DFT results

According to DFT (r2SCAN), La3Pd4Zn2 (C2/m) has a volume-specific absorption cross-section σ_abs/V of a small sphere in H₂O (400–700 nm) of 20 μm²/μm³ and a volume-specific absorption cross-section σ_abs/V of a small sphere in H₂O (700–1350 nm) of 6.0 μm²/μm³. At the DFT (r2SCAN) level, Y2Pt9Al (Cmmm) shows a volume-specific absorption cross-section σ_abs/V of a small sphere in H₂O (400–700 nm) of 15 μm²/μm³ and a volume-specific absorption cross-section σ_abs/V of a small sphere in H₂O (700–1350 nm) of 4.3 μm²/μm³. According to DFT (r2SCAN), Ca5Pd6Sn6 (Im-3m) has a volume-specific absorption cross-section σ_abs/V of a small sphere in H₂O (400–700 nm) of 19 μm²/μm³ and a volume-specific absorption cross-section σ_abs/V of a small sphere in H₂O (700–1350 nm) of 8.0 μm²/μm³. According to DFT (r2SCAN), Ca6As2ON (P4/mmm) has a volume-specific absorption cross-section σ_abs/V of a small sphere in H₂O (400–700 nm) of 3.1 μm²/μm³ and a volume-specific absorption cross-section σ_abs/V of a small sphere in H₂O (700–1350 nm) of 19 μm²/μm³.